A N_i^{×} center in hexagonal Mo2Ir3Rh3 (No. 187) (24-atom cell, from the pure elements) was studied in r2SCAN+rVV10+SOC (remark: doubtful: it includes the strain energy of another functional's geometry), where its formation energy E_f equals 2.10 eV.
A Zn_Ag center in tetragonal Mg4RhAg (No. 123) (1 in 4) was studied in DFT-r2SCAN (remark: doubtful), where its DOS within ~0.4 eV of E_F equals 0.298 states/eV per atom.
monoclinic VCr5W2 (No. 5) was studied in DFT-r2SCAN (remark: doubtful: the reference from which the result counts may be unsound), where its ΔH_f equals 0.19 eV atom⁻¹.
An Al_O center in trigonal SrRu2O6 (No. 162) (5.56% Al) was studied in DFT-r2SCAN, where its R at 589 nm equals 5.698 %, its index of refraction at 589 nm equals 1.501, its k at 589 nm equals 0.335, its index of refraction at 193 nm equals 2.216 and its k at 193 nm equals 1.185.
Within HISS+SOC, a hexagonal Sc4C2SSe(11-20) slab (No. 187) (3.4 Å film) is found to have a theoretical smallest valence-to-conduction band gap at the same k-point of 2.510 eV.
Within DFT-HSE06, monoclinic CsSrN9 (No. 15) is found to have a theoretical maximum bandgap in the neighbourhood of the Fermi energy of 5.189 eV and a theoretical electronic gap between occupied and empty levels of 5.189 eV.
Ta substituting for Mg (site 1 of 2) in Mg2SiO4 (P-3m1) (1 in 8) was studied in MACE-MPA-0 (machine-learned potential), where its ΔE_sub equals 4.83 eV.
Ba substituting for La in La2ScIr4Ga3 (C222) (1 in 6) was studied in DFT-r2SCAN, where its a-axis lattice constant equals 6.028 Å, its cell length b equals 6.031 Å, its lattice parameter c equals 10.84 Å, its ⟨d⟩ from the doped site to its 17 NNs equals 3.420 Å and its ΔV_atom/V_atom equals 0.865 %.